Computed values

Task: estimate the r2SCAN+D3(BJ)-ATM result for GaMg₂PN₄ (No. 31).
Answer: formation energy -1.02 eV/atom

Task: estimate the PBEsol result for SnZnSb₂ (No. 122).
Answer: formation energy -0.02 eV/atom